Task: estimate the r²SCAN+rVV10 result for Rb3Pu2HfTe6 [C2/m].
Answer: μ0M 0.29 T and spin polarization P at the Fermi energy 100 %

Q: What does DFT-r2SCAN give for IrPt8 [I4/mmm]?
A: The μ0M is 0.11 T and the spin polarization P at the Fermi energy is -2 %.